First-principles data

[r2SCAN+rVV10] OH-terminated α-cristobalite SiO2(101) with 4.9 single Si-OH groups per nm², band of the Si-O stretch of OH bonded to Si (mixed with the bend of OH bonded to Si; motion of the slab's own bonds; the higher in wavenumber of 2 such; 4 modes per cell), simulation cell of 1.6 nm²: average length of the bonds undergoing the stretching vibration = 1.629 Å, k∥ (Cartesian, interatomic, along the bond) = 26.5 eV/Å², assigned motion's contribution to the vibrational band = 46 %